DFT (PBEsol) predicts that Ru2PtNi2Si10 (R3m) has a V/N of 14.3 Å^3/atom.
Measurements on HfO2 (monoclinic, P21/c) find a band gap of 5.8 eV. HSE06@PBE gives anatase hafnium(IV) oxide a computed band gap of 6.22 eV.
PBE+U predicts that ordered Hf0.25Ti0.75O2 (Immm, #71) has a V/N of 11.4 Å^3/atom.
GLLB-SC gives ordered Sn0.25Si0.75O2 (Cmmm, #65) an average electron effective mass of 0.41 mₑ.
DFT (r2SCAN) predicts that ordered Sc0.8Al0.2N (R-3m, #166) (+3% biaxial strain in the (0001) plane, other dimensions held) has a computed minimum vertical band gap of 1.808 eV.
rev-vdW-DF2 gives In2SbBr (P-6m2, #187) an average DOS within approximately ±0.2 eV of the Fermi level of 0.426 states/eV per atom.
HSEsol gives TiReTe4 (P-6m2) (at 3 GPa) a maximum spin magnetic moment on a single atom of 0.700 μ_B.
DFT (PBEsol) predicts that Pb2ZrSnO6 (Cm) has a cell parameter a of 8.276 Å, a lattice constant b of 8.204 Å, a c-axis length of 4.161 Å, a theoretical density of 8.469 g/cm^3, an average nearest-neighbor distance of 2.106 Å and an angle β between the conventional lattice vectors a and c of 90.94 °.
r2SCAN+rVV10 predicts that TaWS2Se2 (P3m1, #156) (-1.2% biaxial strain in the (0001) plane) has an average DOS within approximately ±0.2 eV of the Fermi level of 0.402 states/eV per atom.
PBE+D3(BJ) predicts that ordered Hf0.5Zr0.5S2 (P2/m, #10) (+6.75% shear strain between [010] and [100]) has a lowest optical phonon frequency at Γ (imaginary shown as negative) of 64.10 cm-1.
DFT (PBEsol) predicts that an atomically thin sheet of ordered Hf0.75Ti0.25S2 (on the lattice of Hf3TiSe8) has a direction-averaged hole mass mh (harmonic mean) of 0.226 mₑ.
rev-vdW-DF2 predicts that WTiS2Se2 (P3m1) (at 3 GPa) has a V/N of 18.6 Å^3/atom.